crystal  space group  functional  remark  energy of mixing from CsGeCl3 and CsPbCl3 in the R3m structure [meV/atom]
Cs2PbGeCl6  Fm-3m  PBEsol  doubtful: the cell and its end members may not have kept one structure  3.687